Calculated properties

crystal; symmetry; system; method; remark; result
Ba4Al; I4/m; on the lattice of Ba4Ga; PET-OMAD-S (machine-learned potential); -; "GH 7.45 GPa; polycrystalline Young's modulus (Hill) 18.04 GPa; C11 15.12 GPa; C12 7.24 GPa; C13 5.75 GPa; C33 28.62 GPa"
ZrCo5; F-43m; -; PET-OMat-S (machine-learned potential); -; lowest ω_opt(Γ) (< 0 if imaginary) 101.6 cm^-1
calcium osmium bismuth oxide Ca2OsBiO6; R-3; -3% biaxial strain parallel to (0001); SevenNet-0 (machine-learned potential); -; "E_strain 17.71 meV atom⁻¹; average of the two in-plane principal stresses (tension taken as positive) -6.758 GPa"
Pd4Zn3Al intermetallic; I4/mmm; -; PBEsol; without LO-TO splitting; highest optical phonon frequency at Γ 280 cm^-1